First-principles data

LDA run on ZrO2 in P42/nmc, (100) surface, 10.7 Å film finished: surface energy γ = 1.49 J/m^2; vs experiment: ZrO2 (tetragonal, P42/nmc): mean surface energy 0.9 J/m² (powder, nanostructure, surface enthalpy, nanocrystalline, area from XRD crystallite size, oxide melt solution calorimetry)
rev-vdW-DF2 run on ordered Sn0.5Ge0.5Se in #26, nanosheet, 3-layer-thick film finished: avg. NN distance rNN = 2.637 Å, distance between the outermost atomic planes = 14.09 Å, mean interlayer spacing ⟨d⟩ = 5.627 Å
rVV10 run on ordered W0.5Mo0.5Pt in #25 finished: DOS near EF (about ±0.4 eV) = 0.644 states/eV per atom
PBE run on tetragonal PbWO4(001), film thickness 6.0 Å (remark: doubtful: it includes the strain energy of another functional's geometry) finished: surface energy γ = 0.32 J/m^2
LDA run on Nb4C3Si in #194, substitutional antimony on the silicon site (Sb(Si)), x_Sb = 25% finished: DOS near EF (about ±0.4 eV) = 0.437 states/eV per atom
PBE run on Y2TeO6 in #148, neutral hydrogen interstitial defect (H(i)), 36-atom supercell, referenced to the pure elements (remark: doubtful: it includes the strain energy of another functional's geometry) finished: E_f = 0.62 eV
PBE run on PbSn2SSe2(10-10) in #164, film thickness 14.5 Å finished: surface energy γ = 0.33 J/m^2
PBEsol run on orthorhombic NaTaO3(001) in #62, film thickness 8.2 Å finished: avg. NN distance rNN = 1.999 Å, extent of the slab's atomic coordinates along the surface normal = 7.471 Å, separation of the closest pair of atoms = 1.807 Å